Q: What does r²SCAN+rVV10 give for w-AlN:Y with Y at 8.33% of cation sites ((0001) film, +2% epitaxial strain, one Al44Y4N48 SQS supercell, single-domain state) (remark: not checked against measurements)?
A: The piezoelectric constant e33 is 2.10 C/m², the piezoelectric constant e31 is -0.54 C/m², the piezoelectric constant e15 is -0.20 C/m² and the piezoelectric constant e31,f of a clamped film is -1.36 C/m².

Task: estimate the DFT-LDA result for polar orthorhombic (Pca21) Hf0.5Zr0.5O2 with Mg on 3.12% of the cation sites and compensating vacancies on 1.56% of the O sites ((001) film at +3% biaxial strain, one quasi-random Zr16Hf15MgO63 cell, single domain, axis 1 the long one and 3 along the polarization as counted from fluorite) (remark: not checked against measurements).
Answer: piezoelectric constant e33 -2.29 C/m², piezoelectric constant e31 -2.84 C/m², piezoelectric constant e32 -1.96 C/m², piezoelectric constant e15 -0.57 C/m² and piezoelectric constant e24 0.47 C/m²